First-principles data

PBE+D3 predicts that rhombohedral ordered Ba₀.₅Ca₀.₅F₂ [R3̄m, rhombohedral] (biaxially strained by +1.5% in the (112̄0) plane, cell otherwise fixed) (remark: doubtful) has a hole conductivity effective mass (directional harmonic mean) of 3.572 m₀.
BLYP+D3 gives monoclinic ordered GaSb₀.₇₅As₀.₂₅ [Cm, monoclinic] (+1% biaxial strain parallel to (001)) an elastic strain energy of 1.595 meV atom⁻¹ and a mean in-plane normal stress in the tension-positive convention of 0.861 GPa.
DFT (PBEsol) gives tetragonal CoCuNi [I4mm, tetragonal] (+1% biaxial strain parallel to (100)) a total magnetic moment per atom of 0.73 μB per atom.
PBE+D3(BJ) gives trigonal ordered AlTe₀.₂₅Se₀.₂₅S₀.₅ [P3m1, trigonal] (+0.5% biaxial strain parallel to (0001)) a volume of 24.4 Å3/atom.